Computed values

At the PBEsol ΔSCF on r2SCAN+rVV10 geometries level, a surface Cu atom (bonded to O and H, and to C of the adsorbate; 0.7 Å below the adsorbate-free surface's top heavy atom) beside reacted SiH2(NHtBu)2 (split into C8H21N2Si (on Cu and O) and OH (with O from the slab, with no bond to the surface)) on bare Cu2O(111) (coverage 0.81 per nm²) (remark: its lab check passed, but had no case like this; another termination may be more stable; the surface is metastable, as it has a lower form; includes a rearrangement of the slab; other products may be lower; less sure for a transition metal in a compound) shows a core-level Cu 2p3/2 binding-energy shift (relative to the substrate's own line) of 0.20 eV.